Relaxed structures from a DFT study of Ni on Ga's site at the Ga core of the perfect 60° dislocation in GaAs (F-43m)

They can include metastable forms and reference structures, such as a clean host or a free molecule. Learned potentials proposed many of the starting structures, and made any amorphous part.

The defect in the dipole's cell (As288Ga287Ni, charge -2, net moment 1 μB), relaxed in r2SCAN:
576
Lattice="18.9511 -19.7375 -0.8986 22.6495 19.7375 0.508 0 0 16.0337" pbc="T T T"
As 24.841 -0.429 -0.232
Ga 27.107 0.414 -0.197
As 23.022 -3.709 0.003
Ga 18.346 -2.876 -0.005
Ga 25.328 -2.862 0.01
Ga 23.182 -6.169 0.137
As 16.107 -3.747 0.085
As 20.63 -16.863 0.218
Ga 23.012 -16.028 0.211
As 23.183 -13.561 0.239
As 25.603 -10.279 0.229
Ga 20.925 -9.452 0.223
As 20.875 -6.992 0.161
As 27.953 -6.931 0.199
Ga 16.272 -6.187 0.225
As 30.312 -3.473 0.178
Ga 16.095 -16.036 0.289
As 16.266 -13.579 0.338
Ga 25.548 -12.768 0.252
Ga 18.569 -12.741 0.273
As 18.621 -10.285 0.27
Ga 27.95 -9.441 0.267
Ga 30.291 -5.997 0.265
Ga 14.071 -9.47 0.394
As 14.015 -7.047 0.394
Ga 11.644 -3.013 0.419
As 11.138 -0.637 0.382
As 11.79 -10.275 0.52
Ga 32.794 -2.738 0.485
Ga 9.474 -6.365 0.627
As 7.161 -7.045 0.732
As 9.47 -3.982 0.749
As 40.391 -0.436 0.672
Ga 35.744 0.484 0.756
Ga 5.161 -2.856 0.882
As 33.254 -0.326 0.884
Ni 30.798 0.705 0.862
As 36.428 2.883 0.87
Ga 32.133 3.989 1.039
Ga 34.443 7.056 0.974
As 5.696 -0.439 1.078
Ga 8.125 0.332 1.07
Ga 1.168 0.439 1.054
As 8.819 2.743 1.14
As 30.013 2.922 1.094
As 32.137 6.38 1.073
As 11.317 6.001 1.248
Ga 29.816 10.283 1.172
Ga 11.361 3.452 1.264
As 25.331 6.175 1.347
Ga 13.657 6.923 1.324
Ga 27.58 7.069 1.254
As 13.659 9.441 1.272
As 27.527 9.494 1.269
Ga 16.004 10.273 1.347
Ga 25.33 13.587 1.346
Ga 25.499 3.72 1.386
As 18.416 6.15 1.405
Ga 20.726 6.977 1.4
As 20.674 9.441 1.377
Ga 22.981 10.276 1.353
As 23.026 12.735 1.385
As 16.058 12.76 1.355
Ga 18.417 13.56 1.399
As 25.495 16.041 1.426
As 14.452 -0.54 1.544
As 16.264 2.835 1.459
As 23.247 2.856 1.498
Ga 18.572 3.683 1.488
As 18.601 16.024 1.462
Ga 20.974 16.862 1.472
As 28.728 -0.229 1.635
As 21.386 -0.437 1.746
Ga 16.687 0.386 1.663
Ga 23.655 0.409 1.731
As 19.529 -3.712 2.021
As 26.624 -3.643 2.042
Ga 21.809 -2.878 1.978
Ga 14.937 -2.925 2.072
Ga 28.946 -2.657 2.08
Ga 19.518 -16.026 2.23
Ga 22.031 -12.735 2.244
As 22.091 -10.27 2.229
Ga 24.421 -9.45 2.223
As 17.424 -7.009 2.229
As 24.394 -6.976 2.154
Ga 19.703 -6.167 2.157
Ga 26.72 -6.117 2.175
As 17.183 -16.886 2.272
As 19.702 -13.566 2.269
As 29.119 -10.32 2.29
Ga 17.483 -9.456 2.28
As 31.474 -6.894 2.301
Ga 15.17 -12.725 2.357
As 15.199 -10.288 2.382
Ga 12.87 -6.259 2.417
As 12.751 -3.845 2.403
Ga 10.637 -9.518 2.547
Ga 33.847 -6.11 2.454
As 33.983 -3.629 2.495
As 10.613 -7.118 2.604
Ga 36.411 -2.857 2.566
As 36.908 -0.422 2.688
Ga 39.3 0.419 2.679
Ga 6.072 -6.206 2.761
Ga 8.456 -3.092 2.796
As 6.153 -3.773 2.861
Ga 32.057 0.813 2.902
Ga 35.414 3.795 2.895
As 33.137 3.07 3.015
As 35.531 6.22 2.96
As 9.042 -0.724 3.098
As 2.249 -0.415 3.052
Ga 4.631 0.436 3.08
As 5.195 2.863 3.111
Ga 7.647 3.62 3.139
Ga 28.861 3.787 3.075
Ga 30.991 7.114 3.096
As 7.757 6.111 3.162
As 28.746 6.231 3.202
Ga 10.139 6.892 3.232
As 30.964 9.519 3.155
As 12.674 2.707 3.307
As 24.12 9.448 3.349
Ga 12.49 10.322 3.255
Ga 26.4 10.304 3.285
As 26.424 12.742 3.335
Ga 13.15 0.236 3.427
As 26.656 2.887 3.382
Ga 14.999 3.636 3.42
As 14.885 6.121 3.352
As 21.897 6.155 3.408
Ga 17.216 6.965 3.395
Ga 24.182 6.993 3.353
As 17.183 9.443 3.361
Ga 19.513 10.263 3.381
As 19.568 12.73 3.4
Ga 21.897 13.563 3.398
Ga 24.419 16.887 3.446
Ga 27.27 0.471 3.52
As 19.787 2.857 3.515
Ga 22.07 3.696 3.48
As 22.084 16.023 3.465
As 17.912 -0.442 3.716
As 24.971 -0.408 3.717
Ga 20.179 0.408 3.705
As 23.036 -3.697 4.011
Ga 18.345 -2.877 4.002
Ga 25.346 -2.853 3.992
Ga 23.191 -6.161 4.141
As 16.107 -3.748 4.094
As 20.632 -16.862 4.225
Ga 23.013 -16.026 4.219
As 23.185 -13.559 4.247
As 25.608 -10.274 4.236
Ga 20.928 -9.448 4.231
As 20.882 -6.986 4.169
As 27.964 -6.915 4.203
Ga 16.271 -6.189 4.233
As 30.345 -3.433 4.159
Ga 16.1 -16.038 4.289
As 16.269 -13.58 4.344
Ga 25.551 -12.763 4.26
Ga 18.571 -12.74 4.28
As 18.624 -10.282 4.279
Ga 27.955 -9.429 4.273
Ga 30.307 -5.97 4.269
Ga 14.068 -9.473 4.402
As 14.014 -7.049 4.404
Ga 11.643 -3.013 4.428
As 11.137 -0.637 4.392
As 11.786 -10.277 4.531
Ga 32.856 -2.698 4.494
Ga 9.472 -6.367 4.636
As 7.16 -7.048 4.741
As 40.391 -0.433 4.675
As 33.423 -0.26 4.695
Ga 35.838 0.444 4.701
As 9.469 -3.983 4.758
Ga 5.16 -2.857 4.891
As 36.444 2.865 4.86
Ga 32.143 3.995 5.028
Ga 34.438 7.054 4.984
As 5.694 -0.438 5.087
Ga 8.123 0.332 5.08
Ga 1.167 0.441 5.06
As 8.819 2.744 5.148
As 32.127 6.383 5.09
As 29.907 3.138 5.166
Ga 27.594 7.038 5.217
Ga 29.815 10.28 5.18
Ga 11.361 3.452 5.273
As 11.317 6.002 5.257
As 25.338 6.167 5.347
Ga 13.657 6.924 5.332
As 13.66 9.443 5.28
As 27.532 9.47 5.26
Ga 25.499 3.714 5.379
As 18.416 6.15 5.413
Ga 20.727 6.977 5.408
As 20.675 9.441 5.385
Ga 16.005 10.276 5.356
Ga 22.982 10.275 5.36
As 23.026 12.735 5.393
As 16.06 12.763 5.362
Ga 18.418 13.564 5.406
Ga 25.329 13.586 5.356
As 25.493 16.04 5.436
As 16.266 2.835 5.467
As 23.248 2.853 5.493
Ga 18.575 3.683 5.493
As 18.601 16.03 5.464
Ga 20.974 16.865 5.478
As 14.452 -0.539 5.553
As 21.422 -0.433 5.731
As 28.31 -0.368 5.714
Ga 16.686 0.386 5.671
Ga 23.706 0.413 5.678
Ga 30.315 0.891 5.941
As 19.533 -3.71 6.028
As 26.624 -3.652 6.05
Ga 21.813 -2.876 5.982
Ga 14.936 -2.925 6.08
Ga 28.978 -2.757 6.095
Ga 19.522 -16.024 6.238
As 22.094 -10.267 6.237
Ga 24.425 -9.448 6.229
As 17.426 -7.009 6.237
As 24.396 -6.974 6.162
Ga 19.705 -6.165 6.164
Ga 26.725 -6.126 6.182
As 17.188 -16.883 6.277
As 19.705 -13.564 6.276
Ga 22.034 -12.733 6.252
As 29.121 -10.316 6.297
Ga 17.483 -9.456 6.288
As 31.478 -6.885 6.306
Ga 15.173 -12.729 6.363
As 15.199 -10.292 6.39
Ga 12.87 -6.258 6.426
As 12.752 -3.845 6.411
Ga 33.852 -6.106 6.46
As 34.006 -3.621 6.502
Ga 10.637 -9.515 6.558
As 10.613 -7.116 6.614
Ga 36.433 -2.853 6.581
As 36.934 -0.421 6.695
Ga 39.315 0.421 6.693
Ga 6.071 -6.208 6.769
Ga 8.455 -3.093 6.804
Ga 32.556 0.71 6.801
As 6.152 -3.775 6.869
Ga 35.444 3.784 6.884
As 33.159 3.079 7.003
As 35.535 6.211 6.963
As 9.04 -0.725 7.106
As 2.245 -0.412 7.062
Ga 4.628 0.437 7.089
As 5.195 2.864 7.119
Ga 7.647 3.621 7.147
Ga 30.994 7.123 7.115
Ga 28.774 3.909 7.183
As 7.759 6.112 7.169
As 28.717 6.317 7.24
Ga 10.14 6.894 7.239
As 30.963 9.526 7.168
As 12.674 2.707 7.315
Ga 12.491 10.326 7.263
Ga 26.407 10.286 7.285
As 26.426 12.729 7.339
Ga 13.149 0.236 7.435
As 26.615 2.903 7.417
Ga 15 3.636 7.428
As 14.886 6.121 7.36
As 21.902 6.151 7.414
Ga 17.217 6.966 7.404
Ga 24.187 6.99 7.358
As 17.183 9.444 7.369
As 24.122 9.445 7.354
Ga 19.513 10.265 7.389
As 19.567 12.733 7.409
Ga 21.896 13.565 7.406
As 19.791 2.856 7.519
Ga 22.075 3.691 7.487
As 22.081 16.025 7.473
Ga 24.416 16.89 7.454
As 17.926 -0.442 7.716
Ga 20.198 0.408 7.698
Ga 27.087 0.483 7.673
As 24.855 -0.434 7.76
As 23.03 -3.705 8.018
Ga 18.347 -2.877 8.009
Ga 25.342 -2.869 8.009
As 16.107 -3.749 8.101
As 20.634 -16.861 8.234
Ga 23.015 -16.026 8.228
As 25.608 -10.274 8.244
Ga 20.927 -9.45 8.239
As 20.879 -6.989 8.177
As 27.963 -6.919 8.214
Ga 16.27 -6.19 8.241
Ga 23.188 -6.167 8.15
As 30.346 -3.437 8.19
Ga 16.108 -16.038 8.296
As 23.186 -13.558 8.255
Ga 25.552 -12.764 8.268
Ga 18.573 -12.741 8.288
As 18.623 -10.284 8.287
Ga 27.957 -9.435 8.282
Ga 30.307 -5.985 8.281
As 16.27 -13.581 8.353
Ga 14.067 -9.477 8.409
As 14.013 -7.053 8.411
Ga 11.643 -3.013 8.436
As 11.135 -0.637 8.4
As 11.784 -10.286 8.537
Ga 32.878 -2.734 8.511
Ga 9.472 -6.366 8.645
As 40.392 -0.431 8.695
Ga 35.888 0.441 8.723
As 7.159 -7.046 8.751
As 9.468 -3.982 8.766
As 33.489 -0.314 8.778
Ga 5.158 -2.855 8.898
As 36.45 2.868 8.869
Ga 32.138 3.964 9.041
Ga 34.44 7.043 8.988
As 5.691 -0.437 9.096
Ga 8.121 0.333 9.088
Ga 1.168 0.441 9.075
As 32.13 6.358 9.093
As 8.818 2.744 9.156
As 29.892 3.141 9.191
Ga 29.814 10.281 9.194
Ga 11.361 3.452 9.281
As 11.318 6.003 9.264
Ga 13.658 6.924 9.34
Ga 27.575 7.062 9.272
As 13.661 9.444 9.288
As 27.526 9.488 9.285
Ga 25.477 3.726 9.426
As 18.419 6.149 9.419
As 25.326 6.175 9.368
Ga 20.729 6.975 9.415
As 20.676 9.44 9.392
Ga 16.005 10.277 9.365
Ga 22.983 10.273 9.367
As 23.025 12.734 9.4
As 16.06 12.766 9.371
Ga 18.419 13.563 9.418
Ga 25.329 13.585 9.358
As 25.492 16.04 9.441
As 16.269 2.834 9.473
As 23.233 2.854 9.516
Ga 18.578 3.681 9.502
As 18.606 16.029 9.482
Ga 20.977 16.866 9.491
As 14.457 -0.54 9.557
Ga 16.693 0.385 9.674
Ga 23.65 0.413 9.73
As 21.385 -0.441 9.753
As 28.281 -0.36 9.763
As 19.529 -3.714 10.036
Ga 21.809 -2.882 9.993
As 26.613 -3.656 10.067
Ga 14.937 -2.926 10.087
Ga 28.961 -2.764 10.12
Ga 30.261 0.919 10.053
Ga 19.524 -16.025 10.247
As 22.093 -10.268 10.246
Ga 24.424 -9.451 10.239
As 17.423 -7.011 10.245
As 24.393 -6.976 10.172
Ga 19.702 -6.169 10.173
Ga 26.722 -6.133 10.194
As 17.19 -16.885 10.286
As 19.705 -13.565 10.285
Ga 22.034 -12.734 10.26
As 29.12 -10.32 10.307
Ga 17.481 -9.458 10.296
As 31.476 -6.891 10.32
Ga 15.173 -12.73 10.372
As 15.197 -10.293 10.398
Ga 12.869 -6.26 10.433
As 12.751 -3.846 10.418
Ga 33.851 -6.115 10.475
As 34 -3.629 10.534
Ga 10.637 -9.52 10.564
As 10.613 -7.119 10.621
Ga 36.431 -2.858 10.597
As 36.921 -0.423 10.737
Ga 39.31 0.42 10.714
Ga 6.071 -6.203 10.778
Ga 8.456 -3.091 10.812
Ga 32.533 0.733 10.819
As 6.152 -3.771 10.877
Ga 35.451 3.786 10.895
As 33.164 3.083 11.02
As 35.534 6.211 10.973
As 9.043 -0.723 11.113
As 2.242 -0.413 11.075
Ga 4.627 0.437 11.1
As 5.194 2.863 11.129
Ga 30.997 7.107 11.126
Ga 7.647 3.62 11.156
As 7.758 6.111 11.178
Ga 10.14 6.891 11.248
As 30.965 9.514 11.174
As 12.676 2.707 11.322
Ga 28.794 3.876 11.262
As 28.724 6.294 11.265
Ga 12.491 10.32 11.271
Ga 26.396 10.308 11.3
As 26.423 12.745 11.349
Ga 13.155 0.236 11.441
As 26.613 2.909 11.447
Ga 15.002 3.634 11.435
As 14.888 6.12 11.367
As 21.895 6.153 11.427
Ga 17.219 6.964 11.411
Ga 24.179 6.993 11.381
As 17.185 9.442 11.376
As 24.118 9.448 11.366
Ga 19.515 10.264 11.398
As 19.569 12.732 11.419
Ga 21.898 13.565 11.415
As 19.786 2.856 11.533
Ga 22.069 3.694 11.512
As 22.082 16.025 11.486
Ga 24.417 16.888 11.463
As 17.912 -0.444 11.729
Ga 20.178 0.407 11.721
Ga 27.077 0.494 11.741
As 24.846 -0.432 11.782
As 23.025 -3.707 12.029
Ga 18.344 -2.879 12.018
Ga 25.335 -2.868 12.032
As 16.105 -3.751 12.109
As 20.628 -16.862 12.246
Ga 23.011 -16.028 12.238
Ga 20.926 -9.451 12.248
As 20.877 -6.991 12.186
As 27.956 -6.925 12.226
Ga 16.268 -6.192 12.249
Ga 23.185 -6.169 12.161
As 30.325 -3.447 12.206
Ga 16.11 -16.04 12.303
As 23.183 -13.56 12.264
Ga 25.549 -12.767 12.277
Ga 18.572 -12.742 12.297
As 18.622 -10.285 12.295
As 25.605 -10.277 12.254
Ga 27.953 -9.439 12.292
Ga 30.299 -5.994 12.293
As 16.27 -13.581 12.361
Ga 14.064 -9.48 12.418
As 14.011 -7.055 12.419
Ga 11.644 -3.012 12.444
As 11.14 -0.636 12.405
As 11.781 -10.29 12.545
Ga 32.842 -2.736 12.533
Ga 9.473 -6.365 12.652
As 40.377 -0.431 12.717
As 7.161 -7.044 12.756
As 9.47 -3.981 12.773
As 33.39 -0.299 12.825
Ga 35.828 0.444 12.755
Ga 5.161 -2.855 12.907
As 36.453 2.863 12.876
Ga 34.43 7.037 12.999
As 5.696 -0.438 13.103
Ga 8.126 0.333 13.095
Ga 1.159 0.44 13.088
Ga 32.118 3.937 13.067
As 32.123 6.338 13.105
As 8.82 2.744 13.165
As 29.912 3.033 13.243
Ga 29.815 10.284 13.198
Ga 11.362 3.451 13.288
As 11.318 6.001 13.273
Ga 13.658 6.921 13.347
Ga 27.569 7.078 13.275
As 13.661 9.439 13.296
As 27.523 9.5 13.287
As 18.416 6.149 13.43
As 25.327 6.172 13.38
Ga 20.726 6.976 13.428
As 20.675 9.44 13.402
Ga 16.006 10.271 13.372
Ga 22.98 10.276 13.378
As 23.026 12.736 13.409
As 16.061 12.758 13.382
Ga 18.419 13.563 13.428
Ga 25.329 13.588 13.372
As 16.266 2.834 13.484
As 23.241 2.859 13.532
Ga 18.573 3.682 13.513
Ga 25.495 3.718 13.475
As 18.6 16.03 13.5
As 25.494 16.041 13.451
Ga 20.972 16.865 13.502
As 14.453 -0.54 13.568
Ga 16.688 0.386 13.687
As 21.385 -0.437 13.765
As 28.258 -0.365 13.798
Ga 23.651 0.416 13.754
As 19.527 -3.713 14.045
Ga 21.806 -2.879 14.005
As 26.607 -3.659 14.081
Ga 14.937 -2.925 14.096
Ga 28.952 -2.755 14.141
Ga 24.42 -9.454 14.248
As 24.387 -6.981 14.182
Ga 19.702 -6.167 14.182
Ga 26.715 -6.134 14.206
As 17.173 -16.886 14.303
Ga 19.514 -16.028 14.259
As 19.7 -13.567 14.295
Ga 22.03 -12.737 14.269
As 22.089 -10.271 14.255
As 29.118 -10.323 14.316
Ga 17.483 -9.455 14.305
As 17.423 -7.008 14.253
As 31.472 -6.899 14.328
Ga 15.179 -12.721 14.38
As 15.2 -10.286 14.407
Ga 12.871 -6.258 14.441
As 12.752 -3.844 14.427
Ga 33.845 -6.119 14.479
As 33.985 -3.637 14.541
Ga 30.129 0.922 14.534
Ga 10.639 -9.515 14.572
As 10.615 -7.115 14.628
Ga 36.409 -2.852 14.609
Ga 39.272 0.421 14.732
Ga 6.072 -6.206 14.786
Ga 8.457 -3.092 14.821
As 36.86 -0.411 14.771
As 6.154 -3.773 14.885
Ga 32.549 0.773 14.919
Ga 35.474 3.805 14.898
As 33.198 3.113 15.038
As 35.542 6.226 14.981
As 9.043 -0.724 15.122
As 2.25 -0.415 15.079
Ga 4.632 0.436 15.106
As 5.195 2.863 15.137
Ga 30.992 7.12 15.129
Ga 7.647 3.619 15.164
As 7.757 6.11 15.187
As 30.967 9.525 15.178
As 12.674 2.706 15.332
Ga 28.844 3.92 15.272
As 28.715 6.326 15.261
Ga 10.139 6.889 15.256
Ga 12.489 10.317 15.278
Ga 26.4 10.301 15.312
Ga 14.999 3.635 15.445
As 14.885 6.12 15.377
As 21.897 6.154 15.436
Ga 17.216 6.964 15.421
Ga 24.181 6.999 15.387
As 17.183 9.441 15.386
As 24.118 9.452 15.374
Ga 19.514 10.262 15.406
As 19.569 12.729 15.427
As 26.425 12.741 15.359
Ga 21.898 13.563 15.424
Ga 13.151 0.236 15.451
As 19.784 2.857 15.542
As 26.67 2.875 15.453
Ga 22.067 3.693 15.52
As 22.085 16.022 15.492
Ga 24.419 16.887 15.472
As 17.915 -0.442 15.74
Ga 20.182 0.409 15.732
